DFT results

Compound  Space group  Case  Method  Remark  Result
non-crystalline InGaZnO4  -  O atom (neighbours Zn at 1.87 Å (which has 4 O), Ga at 1.89 Å (4 O), In at 2.21 Å (6 O); 2.16 Å from the defect) at an O vacancy holding two H (charge 0; as two H on metals; the missing O was bonded to 1 In and 2 Ga; nearest metals Ga at 2.0 Å, Ga at 2.0 Å, In at 2.4 Å, Zn at 2.9 Å and Zn at 3.0 Å)  LAK ΔSCF on r²SCAN geometries  not checked against measurements; a learned potential made the glass  core-level O 1s binding-energy shift (relative to its element's mean in the defect-free film) -0.21 eV
quartz (silicon dioxide)  No. 154  defect pair of a carbon-for-silicon substitution and a tin-for-silicon substitution, charge 0, atom: O with 1 C at 1.39 Å and 1 Sn at 1.95 Å, 1.4 Å from the defect  PBEsol ΔSCF on r²SCAN geometries  such values missed their lab check  core-level O 1s binding-energy shift (relative to the perfect crystal) 0.01 eV
anatase titania  No. 141  germanium-for-titanium substitution, charge 0, atom: O with 1 Ge at 1.89 Å and 2 Ti at 1.92 to 2.03 Å, 1.9 Å from the defect  HSE06 ΔSCF on r²SCAN geometries  such values missed their lab check  core-level O 1s binding-energy shift (relative to the perfect crystal) 0.07 eV